DFT results

Q: What does PBEsol+DMFT give for MoCo3 (I4/mmm)?
A: The largest paramagnetic-state d-shell local moment at long times is 0.478 μ_B, the maximum short-time (τ = 0) d-shell moment is 1.756 μ_B and the quasiparticle mass enhancement factor m*/m_b is 1.630.

Task: estimate the PBEsol+DMFT result for MnAg2Ga (P4/mmm).
Answer: largest paramagnetic-state d-shell local moment at long times 3.497 μ_B and maximum short-time (τ = 0) d-shell moment 3.632 μ_B

Task: estimate the PBEsol+DMFT result for CsMnBr3 (P6_3/mmc) ((0001)-plane biaxial strain: -1%) (remark: not the ground state).
Answer: largest paramagnetic-state d-shell local moment at long times 4.845 μ_B and maximum short-time (τ = 0) d-shell moment 4.861 μ_B

Task: estimate the PBEsol+DMFT result for Mg2MoInO6 (R3) ((0001)-plane biaxial strain: +1%).
Answer: largest paramagnetic-state d-shell local moment at long times 0.836 μ_B and maximum short-time (τ = 0) d-shell moment 1.631 μ_B

Task: estimate the PBEsol+DMFT result for WIrNi2 (I4/mmm).
Answer: largest paramagnetic-state d-shell local moment at long times 0.076 μ_B, maximum short-time (τ = 0) d-shell moment 1.046 μ_B and quasiparticle mass enhancement factor m*/m_b 1.190

Q: What does PBEsol+DMFT give for Ba2FeTaO6 (P4/mmm) (+1.6% (001) biaxial strain, out-of-plane dimension fixed) (remark: not the ground state)?
A: The largest paramagnetic-state d-shell local moment at long times is 4.682 μ_B and the maximum short-time (τ = 0) d-shell moment is 4.713 μ_B.

Task: estimate the PBEsol+DMFT result for ZrV2C (Cmcm) ((010)-plane biaxial strain: -2.4%).
Answer: largest paramagnetic-state d-shell local moment at long times 0.182 μ_B, maximum short-time (τ = 0) d-shell moment 1.818 μ_B and quasiparticle mass enhancement factor m*/m_b 1.207

Task: estimate the PBEsol+DMFT result for ordered Co2Si0.5Ge0.5 (Pmn2_1).
Answer: largest paramagnetic-state d-shell local moment at long times 0.330 μ_B, maximum short-time (τ = 0) d-shell moment 1.430 μ_B and quasiparticle mass enhancement factor m*/m_b 1.621